With r2SCANh+SOC, we obtain for Rb2ThPbSeS3 [Pm] (on the lattice of K2ThPbSeS3) a calculated bandgap energy of 2.52 eV. Calculations on RbSc2Cl7 [Cmmm] (+1.5% biaxial strain in the (001) plane) with DFT-HSE06 yield a calculated bandgap energy of 3.87 eV. Calculations on Cs2AsBr5 [I4mm] with DFT-PBEsol yield a calculated bandgap energy of 2.51 eV. With DD-r2SCANH, we obtain for Mg2ZnO3 [Cc] (+2.4% biaxial strain in the (001) plane) a calculated bandgap energy of 5.52 eV.